When Ti3Co3Al (Cmcm) is calculated with r2SCAN, the ΔH_f is -0.29 eV/atom.

When Cu2ZnSiTe3S (Cm) is calculated with r²SCAN+rVV10, the ΔH_f is -0.29 eV/atom.

We ran r2SCAN on Zn4InGaO7 (P63/mmc) and found that its ΔH_f is -1.77 eV/atom.

When CuGePSe (R3m) is calculated with r2SCAN, the ΔH_f is -0.20 eV/atom.

When Cu2(PO4)F (C2/c) is calculated with r²SCAN+U+rVV10, the ΔH_f is -1.80 eV/atom.

We ran r2SCAN on MAB phase manganese aluminum boride and found that its ΔH_f is -0.40 eV/atom.

We ran r²SCANh on calciotantite (CaTa4O11) and found that its ΔH_f is -3.23 eV/atom.

When KSnP (P63mc) is calculated with r²SCAN+rVV10, the ΔH_f is -0.47 eV/atom.

When Zn2GeS4 (I-4) is calculated with r2SCAN, the ΔH_f is -0.71 eV/atom.

When BaAg4Ga2 (Cmmm) is calculated with r2SCAN, the ΔH_f is -0.23 eV/atom.

We ran r²SCAN+U on PbMn4O8 (C2/m) and found that its ΔH_f is -1.81 eV/atom.

When As2Te3 (C2/m) is measured, the formation enthalpy is -37.656 kJ/mol (298.15 K). When beta′-arsenic telluride is calculated with r²SCAN+rVV10, the ΔH_f is 0.01 eV/atom.